First-principles data

Calculations on trigonal CaZn2Sb2(11-20) in P-3m1, #164 (6.6 Å film) with DFT-LDA yield an electron affinity (EA) of 3.9 eV.